First-principles data

| formula | space group | system | theory | remark | result |
|---|---|---|---|---|---|
| alpha-Al2O3 | R-3c | interstitial Au, net spin 0 μB at charge +1 and 1 μB at charge 0, in a metastable form at charge 0 | HSE06 + one-dimensional multiphonon theory | one charge is never the lowest (negative U); it has rearranged away from the named sites; from an extrapolated curve; near or past the s-wave limit, so it only shows fast capture; such values missed their lab check badly, and real capture can be far faster | direct multiphonon capture cross-section at 300 K (electron capture at charge +1) 6.1e-13 cm²; direct multiphonon capture cross-section at 150 K (electron capture at charge +1) 6.8e-13 cm²; direct multiphonon capture cross-section at 450 K (electron capture at charge +1) 5.8e-13 cm²; direct multiphonon capture coefficient at 300 K (electron capture at charge +1) 1.1e-05 cm³/s; activation energy of the capture cross-section near 300 K (electron capture at charge +1) 0.00 eV |
| wurtzite GaN | - | Ir at an interstitial site (Ir_i), total magnetic moment 1 μB for q = 0 and 0 μB for q = -1 | r2SCAN + one-dimensional multiphonon theory with HSE06 coupling | other routes probably dominate; such values missed their lab check badly, and real capture can be far faster | direct multiphonon capture cross-section at 300 K (electron capture at charge 0) 4.1e-18 cm² |
| β-Ga2O3 | - | complex of an O-site vacancy and H at an interstitial site (V_O–H_i), O site in a shell of 4 Ga, mean radius 2.01 Å, charge states +3 and +2 with net moments of 0 μB and 1 μB respectively, the +2 state being metastable | HISS + one-dimensional multiphonon theory with HSE06 coupling | one charge is never the lowest (negative U); the pair isn't bound at some charges; from an extrapolated curve; near or past the s-wave limit, so it only shows fast capture; such values missed their lab check badly, and real capture can be far faster | direct multiphonon capture cross-section at 300 K (electron capture at charge +3) 2.8e-11 cm² |
| diamond cubic Si | Fd-3m, #227 | Mg at an interstitial site (Mg_i), total magnetic moment 0 μB for q = +2 and 1 μB for q = +1 | HISS + one-dimensional multiphonon theory with HSE06 coupling | depends on the cell's size; from an extrapolated curve; other routes probably dominate; such values missed their lab check badly, and real capture can be far faster | direct multiphonon capture cross-section at 300 K (electron capture at charge +2) 7.6e-22 cm² |
| 4H-CSi | - | C-site vacancy (VC), cubic-like C lattice site (k), N↑ − N↓ = 1 at charge +1 and 0 at charge 0 (moments in μB), local-minimum but not lowest-energy structure at charge 0 | DD-r2SCAN + one-dimensional multiphonon theory with HSE06 coupling | a lower electronic state was found; from an extrapolated curve; other routes probably dominate; such values missed their lab check badly, and real capture can be far faster | direct multiphonon capture cross-section at 300 K (electron capture at charge +1) 1.7e-18 cm² |
| m-hafnium(IV) oxide | - | technetium-for-hafnium substitution, net spin 1 μB at charge +2 and 2 μB at charge +1 | HSE06 + one-dimensional multiphonon theory | the host also self-traps holes; such values missed their lab check badly, and real capture can be far faster | direct multiphonon capture cross-section at 300 K (hole capture at charge +1) 1.2e-18 cm²; direct multiphonon capture cross-section at 150 K (hole capture at charge +1) 1.8e-19 cm²; direct multiphonon capture cross-section at 450 K (hole capture at charge +1) 2.7e-18 cm²; direct multiphonon capture coefficient at 300 K (hole capture at charge +1) 8.1e-12 cm³/s; activation energy of the capture cross-section near 300 K (hole capture at charge +1) 0.06 eV |
| InGaZnO₄ | P2/m, monoclinic | Tc-for-Ga substitution, with its cations ordered, net spin 1 μB at charge +3 and 2 μB at charge +2 | HSE06 + one-dimensional multiphonon theory | the repulsion is overstated; such values missed their lab check badly, and real capture can be far faster | direct multiphonon capture cross-section at 300 K (hole capture at charge +2) 1.2e-22 cm²; direct multiphonon capture cross-section at 450 K (hole capture at charge +2) 1.4e-21 cm²; direct multiphonon capture coefficient at 300 K (hole capture at charge +2) 9.4e-16 cm³/s; activation energy of the capture cross-section near 300 K (hole capture at charge +2) 0.17 eV |
| α-quartz O2Si | - | Ag at an interstitial site (Ag_i), total magnetic moment 0 μB for q = +1 and 1 μB for q = 0 | HSE06 + one-dimensional multiphonon theory | one charge is never the lowest (negative U); one vibration describes it poorly; from an extrapolated curve; near or past the s-wave limit, so it only shows fast capture; such values missed their lab check badly, and real capture can be far faster | direct multiphonon capture cross-section at 300 K (electron capture at charge +1) 8.3e-12 cm²; direct multiphonon capture cross-section at 150 K (electron capture at charge +1) 1.5e-11 cm²; direct multiphonon capture cross-section at 450 K (electron capture at charge +1) 6.1e-12 cm²; direct multiphonon capture coefficient at 300 K (electron capture at charge +1) 0.00014 cm³/s; activation energy of the capture cross-section near 300 K (electron capture at charge +1) -0.02 eV |
| cubic In2O3 | - | In-site vacancy (VIn), In site in a shell of 6 O, mean radius 2.18 Å, charge states -2 and -3 with net moments of 1 μB and 0 μB respectively, the -2 state being metastable | HISS + one-dimensional multiphonon theory with HSE06 coupling | one charge is never the lowest (negative U); the host also self-traps holes; from an extrapolated curve; other routes probably dominate; such values missed their lab check badly, and real capture can be far faster | direct multiphonon capture cross-section at 300 K (hole capture at charge -3) 1e-15 cm² |
| diamond-cubic Ge | Fd-3m | Sn on Ge's site next to interstitial H, net spin 1 μB at charge 0 and 0 μB at charge -1 | r2SCAN + one-dimensional multiphonon theory with HSE06 coupling | one charge is never the lowest (negative U); the carrier changes its orbital on the way; from an extrapolated curve; near or past the s-wave limit, so it only shows fast capture; such values missed their lab check badly, and real capture can be far faster | direct multiphonon capture cross-section at 300 K (hole capture at charge -1) 1.5e-13 cm² |
| hexagonal La2O3 | P-3m1 | vacancy of La, net spin 0 μB at charge -1 and 1 μB at charge -2, in a metastable form at charge -2 | r2SCAN + one-dimensional multiphonon theory with HSE06 coupling | one charge is never the lowest (negative U); the carrier changes its orbital on the way; one vibration describes it poorly; the host also self-traps holes; from an extrapolated curve; other routes probably dominate; near or past the s-wave limit, so it only shows fast capture; such values missed their lab check badly, and real capture can be far faster | direct multiphonon capture cross-section at 300 K (hole capture at charge -2) 1.9e-16 cm² |
| beta-N4Si3 | - | antisite N on the Si sublattice (NSi), total magnetic moment 0 μB for q = -1 and 1 μB for q = -2 | r2SCAN + one-dimensional multiphonon theory with HSE06 coupling | other routes probably dominate; such values missed their lab check badly, and real capture can be far faster | direct multiphonon capture cross-section at 300 K (hole capture at charge -2) 3.5e-17 cm² |